Task: estimate the LDA result for In2Ga5P7 (R3m).
Answer: computed direct gap Eg,dir 0.835 eV